cubic Th4Al3 (I-43d) by r2SCAN+rVV10 -> net magnetization 0.00 Bohr magnetons per atom
Dy4O5S (P-3m1) by r²SCAN -> hole polaron level depth (ε_pol − E_VBM) 1.22 eV, STH binding energy 0.22 eV
rhombohedral Na3La4AgTe8 (R3m) by r2SCAN+rVV10 -> net magnetization 0.00 Bohr magnetons per atom
(10-1) monoclinic Sr2BiTaO6 surface (P2_1/c) by r²SCAN -> ionization potential (IP) 4.24 eV
cubic Y4Bi3Sb (Pm-3m), H_i center by r2SCAN+rVV10 -> single-atom hydrogen binding energy in the host -0.90 eV, ΔV on adding one H atom -0.8 Å³, change in total magnetic moment of the cell on adding one H atom 0.00 Bohr magnetons
trigonal MgBe2N2 (P-3m1) by r²SCAN -> E_f -1.21 eV per atom
triclinic Sr16Ag2Zr3Ti11O48 (P1) by r²SCAN (remark: or more) -> maximum eigenvalue of the hole effective-mass tensor 50 m₀
Zr2Mo3C5 (P-6m2), (10-10) surface by DFT-LDA -> surface formation energy 3.11 J/m2
Ca2Au2O7 (Fd-3m) by r²SCAN -> net magnetization 0.00 Bohr magnetons per atom
TaIr7 (P4/mmm) by r²SCAN -> modulus of elasticity in shear 217 GPa, E 542 GPa
tetragonal AgMo3O10 (P-4m2) by r2SCAN+U -> largest site-resolved magnetic moment 0.47 Bohr magnetons, magnetization 0.00 T, FM stabilisation energy against the most favourable competing order -9 meV per magnetic atom
tetragonal Ba16Sr7PtU8O48 (I4/mmm) by HSE -> E_f -3.07 eV per atom
rhombohedral Ti3Pt4C2 (R-3m) by r²SCAN -> mass density 13.19 g/cm^3, cohesive energy Ec 6.41 eV per atom, N(EF) 0.619 per eV per atom
Zr11NbSn6 (P-31m) by r²SCAN -> bulk elastic modulus 116 GPa
trigonal PtGe2Te2I2Cl2 (P-3m1), Cu_Ge center by the study of a defect (r2SCAN+rVV10, against HSE06's band edges) -> defect formation enthalpy at mid-gap EF under the growth conditions most favourable to the defect -0.58 eV
trigonal BaCa2Te3 (P-3m1) by r2SCAN+rVV10 -> average volume per atom 35.5 A^3/atom